First-principles data

compound; case; theory; remark; result
diamond cubic Si; Pd at a substitutional site paired with H in an interstitial position (Pd_Si–H_i), charge 0, C1 symmetry, local vibrational mode: the highest of 2, mainly a stretch of Pd-H; RPBE at r²SCAN's lattice; -; harmonic wavenumber for a supercell of 64 lattice sites with single-k-point sampling 1565 cm⁻¹
α-cristobalite SiO2(101) with 4.9 single silanols per nm²; "band of the Si-O stretch of O bonded to Hf and Si (mixed with the Hf-O stretch of O bonded to Hf and Si; one mode per cell) at the reacting site after the step O-H* + HfCl4 → O-HfCl3* + HCl, 1.6 nm² cell"; r²SCAN+rVV10; "such values missed their lab check in r2SCAN+rVV10; the product may have lower forms"; "harmonic frequency 1030 cm⁻¹; harmonic wavenumber after deuteration (H → D) 1032 cm⁻¹"